Calculated properties

[r2SCAN+U] Ca3Ni3As4O16 (space group P21/c, #14): E(VB) − E(VB−1) in the spin channel of the valence-band maximum = 0.00 eV
[r²SCAN] AgSbAsO6 (space group C2/c, #15): E(VB) − E(VB−1) in the spin channel of the valence-band maximum = 0.39 eV
[r²SCAN] Li3CmS3 (space group R-3, #148): E(VB) − E(VB−1) in the spin channel of the valence-band maximum = 0.01 eV
[r2SCAN+rVV10] Cs(O2)4 (space group Immm): E(VB) − E(VB−1) in the spin channel of the valence-band maximum = 0.48 eV
[r2SCAN+U+rVV10] ammonium cobalt Tutton salt ((NH4)2Co(SO4)2·6H2O): E(VB) − E(VB−1) in the spin channel of the valence-band maximum = 0.00 eV, absolute energy difference between the majority- and minority-spin VBMs = 0.39 eV
[r2SCAN+U] MnNaAsO4 (space group Pnma, #62): E(VB) − E(VB−1) in the spin channel of the valence-band maximum = 0.00 eV
[r2SCAN+U] CoCu2HoRa2O7 (space group Pmmm, #47): E(VB) − E(VB−1) in the spin channel of the valence-band maximum = 0.01 eV
[r2SCAN+U+rVV10] NaBiMnCl6 (space group P-31c): E(VB) − E(VB−1) in the spin channel of the valence-band maximum = 0.00 eV
[r2SCAN+U] WLaSr2O6 (space group C2/m, #12): E(VB) − E(VB−1) in the spin channel of the valence-band maximum = 2.30 eV
[r2SCAN+U] CrMnBiO6 (space group P42nm, #102): E(VB) − E(VB−1) in the spin channel of the valence-band maximum = 0.39 eV
[r2SCAN+rVV10] VC10N2H8F3 (space group I222): E(VB) − E(VB−1) in the spin channel of the valence-band maximum = 0.37 eV
[r2SCAN+rVV10] K2OsBr4Cl2 (space group C2/m): E(VB) − E(VB−1) in the spin channel of the valence-band maximum = 0.43 eV